Computed values

We ran MACE-MPA-0 (machine-learned potential) on cubic Nb3AsN (Pm-3m) and found that its E_form is -0.49 eV per atom.
We ran DFT (r2SCAN) on orthorhombic SnCdGeO4 (Pmc21) and found that its effective mass of electrons is 1.29 m_e.
When Ru2CuAl3 (P4/mmm) is calculated with DFT (r2SCAN), the E_form is -0.64 eV per atom.
When rhombohedral Co3Y2Ge (R-3m) is calculated with DFT (PBEsol), the C33 is 221.5 GPa, the C44 is 29.09 GPa, the highest Γ-point phonon frequency of the simulation cell is 288.6 cm-1, the Voigt-Reuss-Hill Poisson ratio ν_VRH is 0.338, the polycrystalline P-wave velocity is 5.121 km/s and the speed of sound (shear waves, polycrystal) is 2.531 km/s.
We ran PET-OMat-S (machine-learned potential) on hexagonal PbNb2C (P63/mmc) (remark: without LO-TO splitting) and found that its top zone-centre optical mode is 596 cm-1.
When monoclinic SrGe4O9 (C2) is calculated with DFT (PBEsol), the effective mass of electrons is 0.34 m_e.
We ran DFT (PBEsol) on monoclinic CuAgSr2Se4 (C2/m) and found that its B0 is 42 GPa.
When monoclinic BiAs2PS6 (Pm) is calculated with PET-MAD-S 1.6+D3(BJ) (machine-learned potential), the highest Γ-point phonon frequency of the simulation cell is 460.2 cm-1.
We ran MS2 on tetragonal ordered MgSe0.5Te0.5 (P4/mmm) and found that its effective mass of electrons is 0.25 m_e.
We ran PET-OMat-S (machine-learned potential) on CaNi4GeP2 (P4/mmm) and found that its VRH shear modulus G is 54.76 GPa, its isotropic Young's modulus in the Voigt–Reuss–Hill (VRH) scheme is 143.4 GPa, its C11 is 219.3 GPa, its C12 is 66.43 GPa, its C13 is 91.52 GPa and its C33 is 190.2 GPa.
We ran r²SCAN+D3(BJ) on orthorhombic TaBa2RbO5 (Immm) (+0.8% biaxial strain in the (010) plane) and found that its strain energy is 1.461 meV atom⁻¹ and its average of the two in-plane principal stresses (tension taken as positive) is 1.649 GPa.
We ran PET-OMat-S (machine-learned potential) on tetragonal RuPtW (P4/nmm) and found that its C44 is 95.82 GPa, its Voigt-Reuss-Hill Poisson ratio ν_VRH is 0.320, its polycrystalline P-wave velocity is 4.763 km/s, its speed of sound (shear waves, polycrystal) is 2.452 km/s and its Debye temperature ΘD from the average sound velocity is 330.1 K.
When cubic NbCuF6 (Fm-3m) is calculated with DFT-LDA (remark: without LO-TO splitting), the top zone-centre optical mode is 662 cm-1.
When tetragonal SnFr2Cl4 (I4/mmm) is calculated with DFT (r2SCAN), the E_form is -1.78 eV per atom.
We ran rSCAN on monoclinic Pt3PdGe4 (Pm) and found that its density of electronic states g(E) within roughly 0.4 eV on either side of the Fermi level is 0.266 states/eV per atom.
We ran DFT (r2SCAN) on Al (R-3m) and found that its density of electronic states g(E) within roughly 0.4 eV on either side of the Fermi level is 0.209 states/eV per atom.